WSSe, sheet, two layers, parallel, S over W by HSE06@PBE (remark: doubtful) → ionisation energy 4.53 eV
S₂Sn, 2D sheet by PBEsol+D3(BJ) → ionisation energy 7.08 eV
GaInSe₂, 2D sheet, two layers, turned 180°, Se over a hollow by LDA (remark: doubtful) → ionisation energy 5.93 eV
ZrS2, sheet, two layers, turned 180°, S over S by PBE+D3(BJ) → ionisation energy 6.39 eV